FeCo5 (space group P4/mmm), (110) surface, 3.5 Å film by MEAM (force field) → surface formation energy 2.04 J/m2
SnPb$_{2}$SSe$_{2}$(100) slab (space group Imm2), 4.2 Å film by N12 (remark: doubtful: it includes the strain energy of another functional's geometry) → surface formation energy 0.11 J/m2
SnPb$_{4}$SeTe$_{4}$(11$\bar{2}$0) slab (space group R$\bar{3}$m), 9.0 Å film by optB88-vdW (remark: doubtful: it includes the strain energy of another functional's geometry) → surface formation energy 0.37 J/m2
Y$_{2}$Ge$_{3}$N$_{4}$O$_{3}$(100) slab (space group P$\bar{4}$2$_{1}$m), 11.7 Å film by DFT (LDA) (remark: doubtful: it includes the strain energy of another functional's geometry) → surface formation energy 2.01 J/m2